Computed values

an O vacancy with 2 La in place of 2 Hf beside it near the interface of amorphous HfO2 on monolayer MoS2, 1.1 Å into the amorphous HfO2 from interface 1 / HSE06+D3(BJ) (remark: one site in one model; the defect moves or rebonds away from this site; a lower structure may be missing; a nearby site is lower; a lower state of another sort isn't counted; a hybrid's energy for a metal is a doubtful reference; not checked against measurements) / passivation reaction energy (negative if exothermic) exchanging atoms with double hcp La and hcp Hf (Fermi level at mid-gap of monolayer MoS2) 2.22 eV